Simulation summary

formula  symmetry  system  functional  remark  result
NdFe2SiC  Cmcm  no spin  PBE  -  atomic volume 14 Å³ per atom
CoFe$_2$Se$_4$  C2/m  -  r2SCAN  -  crystallographic density D$_x$ 5.92 g/cm³; total density of states (TDOS) at E$_F$ 0.47 per eV per atom
Cs$_2$KAs  P6$_3$/mmc  -  Slack's formula on r2SCAN+rVV10's elastic constants  -  lattice thermal conductivity at 300 K from the Slack model 0.7 W m⁻¹ K⁻¹
CdZn(SeCN)$_4$  I$\bar{4}$  -  HSE06  -  computed energy band gap 4.2 eV
Cs$_4$BiCl  I4$_1$/a  -  PBE  -  magnetic moment per atom 0.0 Bohr magnetons per atom
RaTiS$_3$  C222$_1$  -  r2SCAN+rVV10  -  E$_{form}$ -2.0 eV/atom
Cs$_2$CaSnCl$_6$  Fm$\bar{3}$m  -  r2SCAN+rVV10  -  crystallographic density D$_x$ 3.25 g/cm³; E$_{compound}$ − E$_{competing}$ phases 30 meV atom⁻¹; crystal binding energy relative to isolated atoms 3.69 eV/atom
ScFeC  P42/mmc  -  PBE  -  E(lowest non-altermagnetic order) − E(lowest altermagnetic order) 3.0 meV per magnetic atom; average altermagnetic spin splitting 0.187 eV; maximum altermagnetic spin splitting 0.99 eV; transport spin polarization for the optimal current direction 18 %
La$_2$I$_2$Br  C2/m  -  r2SCAN+D4  -  computed energy band gap 0.3 eV
CsKI$_2$  R$\bar{3}$m  -  r2SCAN+rVV10  -  atomic volume 49 Å³ per atom
AsN$_3$S$_{20}$Cl$_4$  P1  -  r2SCAN+D4  -  E$_{form}$ 0.0 eV/atom
CsZnAlAs$_2$  I$\bar{4}$m2  -  r2SCAN+rVV10  -  E$_{form}$ -0.6 eV/atom
CsIO$_3$  R3m  -  r2SCAN+rVV10  -  magnetic moment per atom 0.0 Bohr magnetons per atom
LuBrF  R$\bar{3}$m  -  r2SCAN+rVV10  -  E$_{form}$ -2.6 eV/atom
Ca3VN3  Cmcm  -  the RPA on formation and cohesion (on PBEsol's orbitals)  -  RPA formation energy -1.10 eV/atom; RPA atomization energy per atom 4.53 eV/atom
TlCr3O8  C2/m  -  r2SCAN+rVV10  -  site magnetic moment (max.) 2.21 μ_B; μ$_{0M}$ 0.00 T; energy by which FM order is favored over the best competing order -9 meV per magnetic atom
LiFeF$_4$  P$\bar{4}$2$_1$m  -  r2SCAN+U  -  computed E$_g$ (direct) 3.95 eV
CsBiF$_6$  R$\bar{3}$  -  PBE  -  crystallographic density D$_x$ 4.43 g/cm³; E$_{compound}$ − E$_{competing}$ phases -225 meV atom⁻¹; crystal binding energy relative to isolated atoms 3.51 eV/atom
CaMn$_2$B$_6$  Immm  -  r2SCAN  -  magnetic moment per atom 0.0 Bohr magnetons per atom
BaFe2S3  Amm2  -  r2SCAN+rVV10  -  modulus of rigidity 21 GPa; E-modulus 55 GPa
Rb$_2$MnCl$_5$  P4/nmm  -  r2SCAN+U+rVV10  the magnetic order is undecided  site magnetic moment (max.) 3.70 μ_B; μ$_{0M}$ 0.20 T; energy by which FM order is favored over the best competing order 0.0 meV per magnetic atom
CoMnFeF$_6$  Cm  -  r2SCAN+U  -  atomic volume 13 Å³ per atom
FeCoIr$_2$  Pmma  transition: Néel  r2SCAN linear response, Monte Carlo  -  antiferromagnetic ordering temperature T_N from linear-response exchange parameters 1264 K
RbPbYF6  P-6  -  HSE06  -  computed energy band gap 6.3 eV